{"compound": "5-layer stack of WSe2 in AbA BcB CbC BcB CaC stacking", "system": "sites lettered from the bottom, anions in capitals", "method": "HSE06 on r2SCAN+rVV10 geometries", "remark": "not checked against measurements", "theoretical band gap [eV]": 1.62}
{"compound": "gas-phase conversion of BCl₃ to BCl₂N(CH₃)₂ via protonolysis by HN(CH₃)₂ with release of HCl", "method": "r2SCAN-D4//ωB97X-D3(BJ)", "heat of reaction ΔH at 298 K [kJ mol⁻¹]": -63.6}
{"compound": "the reaction HCl* → Cl* + H* on Ni/Si-terminated NiSi(111)", "method": "rev-vdW-DF2", "TS Cl···H distance (bond cleavage) [angstrom]": 1.40, "ν_imag of the transition state (magnitude, slab frozen) [cm⁻¹]": 106, "net charge on the adsorbate at the saddle point (Bader partitioning) [e]": -0.11, "zero-point energy correction to the forward activation energy [eV]": -0.04}
{"compound": "Al₃Sc", "space_group": "Pm3̄m", "system": "nitrogen trapped by the aluminum vacancy, N next to 3 Al and 2 Sc", "method": "r²SCAN", "shortest N-Al interatomic distance [angstrom]": 1.92, "shortest N-Sc interatomic distance [angstrom]": 2.14, "offset of the nitrogen atom from the closest occupied aluminum site (perfect-crystal position) [angstrom]": 1.87, "d(N–nearest vacant Al site) [angstrom]": 2.2}
{"compound": "a-Si₂N₂O slab carrying 1.7 NH₂, 3.4 OH and 3.4 NH per nm² of surface", "system": "etch step (*NH)2(*O)Si(OH) + HF(g) → (*NH)(*O)SiF(OH) + *NH2 (HF breaking the Si-N back bond), at the Si that starts bonded to O at 1.62, O at 1.66, N at 1.70 and N at 1.73 Å, whose 1.73 Å bond breaks, 1.18 nm² cell", "method": "r2SCAN+rVV10", "remark": "one patch of a glass that a learned potential made; one site of one small amorphous model; the surface is metastable, as it has a lower form", "theoretical band gap of the thin slab before the reaction step, including surface states [eV]": 4.44, "theoretical Eg of the thin slab at the TS, surface states included [eV]": 4.45}
{"compound": "added carbon atom in amorphous TiSi", "system": "in one cell, at the most stable site, with nearby atoms Si 1.88, Ti 2.10, Ti 2.12, Ti 2.12, Ti 2.15, Ti 2.17 Å away, without zero-point energy", "method": "RPBE on rescaled r2SCAN geometries", "remark": "not checked against measurements; a learned potential made the glass", "solution energy at the most stable site (per atom, from diamond) [eV]": -0.82}
{"compound": "Si0.5Ge0.5(100)-(2×1), with one Cl on each dimer atom", "system": "etch step (*Ge)(*GeCl)(*Si)SiCl + Cl2(g) → (*GeCl)(*Si)SiCl2 + *GeCl (Cl2 breaking the Si-Ge back bond), 1.22 nm² cell", "method": "r2SCAN+rVV10", "remark": "one random arrangement of the alloy", "zero-point energy contribution to the adsorption energy prior to reaction [eV]": 0.01, "zero-point contribution to the reaction energy, referenced to the separated reactants and taken to the product [eV]": 0.04}
{"compound": "amorphous In-Ga-Zn oxide (In:Ga:Zn = 1:3:6)", "system": "mean spectrum of 32 random O atoms, defect-free, 1 eV broadening, energy scale calibrated to ZnO's measured peak", "method": "r2SCAN with half a core hole", "remark": "not checked against measurements; a learned potential made the glass", "maximum cross section σ_max of the sole O K-edge absorption peak [Mb]": 1.06}